| compound | case | functional | remark | XPS chemical shift of Ni 2p3/2 from the substrate component [eV] | initial-state component of the Ni 2p3/2 binding energy shift with respect to the substrate line [eV] | relaxation contribution to the Ni 2p3/2 chemical shift with respect to the substrate peak [eV] |
|---|---|---|---|---|---|---|
| bare NiSi(010), in the setting Pnma, whose b is the shortest axis | surface Ni atom (bonded to 4 Si, and to I of the adsorbate; 0.1 Å above the adsorbate-free surface's top heavy atom; one of 2 alike) beside intact adsorbed SiI4, coverage 0.89 per nm² | r2SCAN ΔSCF on r2SCAN+rVV10 geometries | its lab check passed, but had no case like this; the thin slab distorts; the surface is metastable, as it has a lower form; partly dissociated, with a bond stretched by over 18%; at best metastable, as a reacted form is lower | -0.75 | -0.75 | 0.00 |